Within ωB97M-V/SMD//B3LYP-D4, the Ge-Ge bond-breaking attack of HF₂⁻(aq) on the Ge(GeH₃)(OH)₂-GeH₃ cluster model of germanium (extra explicit waters: 3, etchant: 1 M, mechanism: associative) (remark: this method missed its lab check) is found to have a Gibbs energy of the first intermediate relative to the separated reactants (adduct, 25 °C) of 34.5 kJ/mol, a Gibbs energy of the second transition state relative to the separated reactants (Ge-Ge breaks, 25 °C) of 110.5 kJ/mol, a Gibbs energy of the second intermediate relative to the separated reactants (with the bond broken and a new group on the center, 25 °C) of 104.5 kJ/mol and a Gibbs energy of the third transition state relative to the separated reactants (H transfer, 25 °C) of 111.0 kJ/mol.
Si–O bond cleavage in Si(OSiH₃)F₂-OSiH₃ (a cluster model of SiO₂) by H₃PO₄ in aqueous solution (extra explicit waters: 3, etchant: 1 M, mechanism: associative) was studied in ωB97M-V/C-PCM//B3LYP-D4 (remark: this method missed its lab check), where its Gibbs energy of the first intermediate relative to the separated reactants (adduct, 25 °C) equals 29.6 kJ/mol, its Gibbs energy of the second transition state relative to the separated reactants (H transfer, 25 °C) equals 56.7 kJ/mol and its Gibbs energy of the third intermediate relative to the separated reactants (adduct, 25 °C) equals 56.9 kJ/mol.
Within LC-ωPBE-D3(BJ)/SMD//B3LYP-D4, the aqueous cleavage of the Si-Si bond of SiF3-Si(SiH3)2GeH3 (a cluster model of SiGe) by F⁻ (3 further explicit waters, etchant at 1 mol/L, associative path) (remark: this method missed its lab check) is found to have a Gibbs energy of the first intermediate relative to the separated reactants (adduct, 25 °C) of -18.5 kJ/mol, a Gibbs energy of the second transition state relative to the separated reactants (Si-O forms, 25 °C) of 6.7 kJ/mol, a Gibbs energy of the second intermediate relative to the separated reactants (adduct, 25 °C) of -6.0 kJ/mol, a Gibbs energy of the third intermediate relative to the separated reactants (with the bond broken and a new group on the center, 25 °C) of 26.3 kJ/mol and a Gibbs energy of the product complex relative to the separated reactants (25 °C) of -103.1 kJ/mol.
cleavage of the boron–nitrogen bond of B(OH)₂-NHBH₂, a cluster model of BN, by water in aqueous solution (neat H₂O, associative path, 3 added explicit H₂O) was studied in ωB97M-V/C-PCM//B3LYP-D4 (remark: this method missed its lab check; a structure keeps a stray imaginary mode), where its Gibbs energy of the first intermediate relative to the separated reactants (adduct, 25 °C) equals 49.4 kJ/mol.